Crystal	Symmetry	Functional	Nearest neighbours (Ga–H) [Å]	Nearest neighbours (Ga–As) [Å]	Nearest neighbours (Cs–H) [Å]
As1 Cs1 Ga1 H1	P3m1	r2SCAN+rVV10	1.61	2.50	2.76